First-principles data

* gaseous InMe(dmp), name: (3-dimethylaminopropyl)(methyl)indium: r2SCAN-D4//ωB97X-D3(BJ) (remark: not checked against measurements) vertical ionization potential 5.92 eV, adiabatic ionization energy 4.97 eV, EA_vert 0.25 eV, adiabatic electron affinity (EA_a) 0.81 eV, vertical detachment energy (VDE) of the anion 1.12 eV
* gaseous AlH3(thf), name: trihydrido(tetrahydrofuran)aluminium: CCSD(T)//ωB97X-D3(BJ) (remark: not checked against measurements) vertical ionization potential 9.86 eV, adiabatic ionization energy 8.50 eV
* gaseous CuCl, name: copper monochloride: r2SCAN-D4//ωB97X-D3(BJ) vertical ionization potential 9.82 eV
* gaseous Ni(CO), name: carbonylnickel: r2SCAN-D4//ωB97X-D3(BJ) (remark: not checked against measurements; the double hybrid and the other functionals disagree) vertical ionization potential 8.11 eV
* gaseous TiCpF, name: (cyclopentadienyl)fluorotitanium: r2SCAN-D4//ωB97X-D3(BJ) (remark: not checked against measurements) vertical ionization potential 6.55 eV, adiabatic ionization energy 6.42 eV, EA_vert 0.52 eV
* gaseous AuMe(NH3), name: ammine(methyl)gold: r2SCAN-D4//ωB97X-D3(BJ) (remark: not checked against measurements) vertical ionization potential 8.48 eV, adiabatic ionization energy 8.36 eV
* gaseous OsS, name: osmium monosulfide: ωB97M-V//ωB97X-D3(BJ) (remark: not checked against measurements) vertical ionization potential 8.49 eV
* gaseous CF2ClCF2Cl, name: 1,2-dichlorotetrafluoroethane: r2SCAN-D4//ωB97X-D3(BJ) (remark: this method's mean absolute error is over its lab check's limit) vertical ionization potential 11.63 eV
* gaseous RuBr4, name: ruthenium tetrabromide: PBE0-D3(BJ)//ωB97X-D3(BJ) (remark: not checked against measurements) vertical ionization potential 8.91 eV, adiabatic ionization energy 8.90 eV, EA_vert 2.98 eV
* gaseous Pd(PF3), name: (trifluorophosphine)palladium: B2GP-PLYP-D3(BJ)//ωB97X-D3(BJ) (remark: not checked against measurements) vertical ionization potential 9.02 eV, adiabatic ionization energy 8.67 eV, EA_vert 0.61 eV, adiabatic electron affinity (EA_a) 0.73 eV, vertical detachment energy (VDE) of the anion 0.81 eV
* gaseous AuMe3(PMe3), name: trimethyl(trimethylphosphine)gold: ωB97M-V//ωB97X-D3(BJ) (remark: not checked against measurements) vertical ionization potential 8.05 eV, adiabatic ionization energy 7.52 eV
* gaseous GeH2(OMe)2, name: dimethoxygermane: CCSD(T)//ωB97X-D3(BJ) (remark: not checked against measurements) vertical ionization potential 10.40 eV, adiabatic ionization energy 9.68 eV